formula, case, method, remark, eigenvalue of A(²⁹Si) closest to zero [MHz], intermediate-magnitude principal value of the ²⁹Si hyperfine tensor [MHz], ²⁹Si principal hyperfine coupling constant of largest magnitude [MHz]
elemental silicon, "nearest-neighbor Nᵢ–Cᵢ pair, charge 0, spin 1/2, about Cs symmetry, nucleus: Si with 4 Si at 2.33 to 2.36 Å, 5.14 Å from the atom with the most spin, mean of 2 alike", HSE06, the isotropic part lacks core polarization, -12.5, -12.9, -18.2